Calculated properties

monoclinic Ag3ZnYBa [Cc] / GGA-PBEsol (remark: doubtful: the cell and its end members may not have kept one structure) / enthalpy of mixing ΔH_mix from the Immm end members BaYZn4 and BaYAg4: -8.323 meV/atom